First-principles data

TaNi6Zn in P-6m2 by DFT-r2SCAN => N(E) within ~0.4 eV of EF 0.829 states/eV per atom
C2 N2 Nb1 Ti3 in #160, substitutional silicon on the carbon site (Si(C)) (next to 6 Ti), substitution level 1/8 by DFT-r2SCAN => N(E) within ~0.4 eV of EF 0.366 states/eV per atom
Sr2MgPd4Sb3 in P-4m2, neutral Sb vacancy (5-fold site), 30-atom cell by OFR2 => N(E) within ~0.4 eV of EF 0.428 states/eV per atom
N6 Ti1 Zr5 in #12, neutral vacancy on the zirconium sublattice (V(Zr)) (site 2 of 3), supercell size: 36 atoms by DFT-HSE06 => N(E) within ~0.4 eV of EF 0.265 states/eV per atom
Ir1 Ni2 Ru4 in #156 by DFT-r2SCAN => N(E) within ~0.4 eV of EF 1.089 states/eV per atom
Cu6 Pd1 Rh1 in #123, neutral vacancy on the copper sublattice (V(Cu)) (next to 8 Cu and 4 Rh), supercell size: 32 atoms by DFT-PBEsol => N(E) within ~0.4 eV of EF 0.729 states/eV per atom
Ca1 In5 Pd1 in #123, substitutional tin on the indium site (Sn(In)) (11-fold site), substitution level 1/20 by r²SCAN+SOC => N(E) within ~0.4 eV of EF 0.360 states/eV per atom
Au1 Ga3 Sc4 in #123 by r²SCAN+SOC => N(E) within ~0.4 eV of EF 0.602 states/eV per atom
Al1 Ga3 La2 Pt4 in #115, substitutional barium on the lanthanum site (Ba(La)), substitution level 1/8 by r²SCAN+SOC => N(E) within ~0.4 eV of EF 0.628 states/eV per atom
Ga1 Ir2 Si1 Sr2 in #99 by vdW-DF-cx => N(E) within ~0.4 eV of EF 0.458 states/eV per atom
Ir1 Mg1 O6 Sr1 in #149, neutral vacancy on the oxygen sublattice (V(O)), supercell size: 27 atoms by DFT-r2SCAN => N(E) within ~0.4 eV of EF 0.630 states/eV per atom
Hf3 N8 Ti1 Zr3 in #166 by DFT-PBEsol (remark: doubtful) => N(E) within ~0.4 eV of EF 0.221 states/eV per atom
Cu1 Ni2 S4 Te2 in #8 by r²SCAN+D3(BJ) => N(E) within ~0.4 eV of EF 0.525 states/eV per atom
Ag1 Ba2 Ir1 N1 in #123, substitutional boron on the nitrogen site (B(N)), substitution level 1/6 by DFT-PBEsol => N(E) within ~0.4 eV of EF 0.392 states/eV per atom
La7YCo3 in P3, neutral Y-on-La antisite (site 3 of 3), 33-atom cell by DFT-r2SCAN => N(E) within ~0.4 eV of EF 1.018 states/eV per atom
Si4 Ta3 Ti3 in #5 by SG4 => N(E) within ~0.4 eV of EF 0.379 states/eV per atom
Pt3Al in Pm-3m by r²SCAN-L => N(E) within ~0.4 eV of EF 0.619 states/eV per atom
Ga1 Mg6 Zn1 in #38, substitutional cadmium on the gallium site (Cd(Ga)), substitution level 1/8 by HISS => N(E) within ~0.4 eV of EF 0.311 states/eV per atom
Ir5 P2 Sc2 in #123, substitutional gold on the iridium site (Au(Ir)) (14-fold site), substitution level 1/20 by DFT-PBEsol => N(E) within ~0.4 eV of EF 0.328 states/eV per atom
Nb10 Si7 in #162, substitutional arsenic on the silicon site (As(Si)) (6-fold site), substitution level 1/14 by mBEEF => N(E) within ~0.4 eV of EF 0.480 states/eV per atom
Al1 C2 Cr1 Ti4 in #187, substitutional magnesium on the titanium site (Mg(Ti)) (site 1 of 2), 25% Mg substitution by LDA+SOC => N(E) within ~0.4 eV of EF 0.707 states/eV per atom, total spin moment per cell 2.462 μ_B, largest local spin magnetic moment μ_spin 2.657 μ_B, maximum absolute m_orb over all atomic sites 0.026 μ_B
γ2-Mn5Al8, substitutional copper on the manganese site (Cu(Mn)) (next to 7 Al and 5 Mn), substitution level 1/10 by r²SCAN+rVV10 => N(E) within ~0.4 eV of EF 0.472 states/eV per atom, spin polarization around the Fermi energy -24.92 %, total spin moment per cell 24.79 μ_B, largest local spin magnetic moment μ_spin 3.389 μ_B
C1 Ge5 Si4 in #44 by r²SCAN+SOC (remark: doubtful: the average over energy may be far from the value at the Fermi level itself, and can even change the other way) => N(E) within ~0.4 eV of EF 0.056 states/eV per atom
H1 W1 in #164, substitutional tantalum on the tungsten site (Ta(W)), substitution level 1/18 by MS0 => N(E) within ~0.4 eV of EF 0.382 states/eV per atom
C1 N1 Nb1 Zr1 in #25 by optB88-vdW => N(E) within ~0.4 eV of EF 0.337 states/eV per atom
Ag1 Au2 Mg2 Sc2 Zn1 in #115, neutral vacancy on the gold sublattice (V(Au)) (site 2 of 2), supercell size: 32 atoms by DFT-PBEsol => N(E) within ~0.4 eV of EF 0.558 states/eV per atom
F6 Ga1 Ti1 in #148 by DFT-PBEsol => N(E) within ~0.4 eV of EF 0.480 states/eV per atom, spin polarization around the Fermi energy 97.45 %, largest local spin magnetic moment μ_spin 0.758 μ_B
Bi1 Ca8 Sb5 in #82, substitutional indium on the antimony site (In(Sb)) (site 1 of 2), substitution level 1/10 by DFT-r2SCAN => N(E) within ~0.4 eV of EF 0.251 states/eV per atom
Ag1 Au1 Sn4 in #12 by DFT-r2SCAN => N(E) within ~0.4 eV of EF 0.410 states/eV per atom
Au3 Cu2 In3 Pd1 in #189, neutral vacancy on the copper sublattice (V(Cu)), supercell size: 27 atoms by r²SCAN+SOC => N(E) within ~0.4 eV of EF 0.347 states/eV per atom
alpha-Fe, antimony at a substitutional site (Sb(Fe)), substitution level 1/32 by AM05 => N(E) within ~0.4 eV of EF 0.927 states/eV per atom, spin polarization around the Fermi energy 28.35 %, total spin moment per cell 67.31 μ_B, largest local spin magnetic moment μ_spin 2.227 μ_B
Al1 Ni1 Pd1 Rh1 in #216, substitutional zinc on the nickel site (Zn(Ni)), substitution level 1/8 by AM05 => N(E) within ~0.4 eV of EF 1.111 states/eV per atom, spin polarization around the Fermi energy -38.91 %, largest local spin magnetic moment μ_spin 0.552 μ_B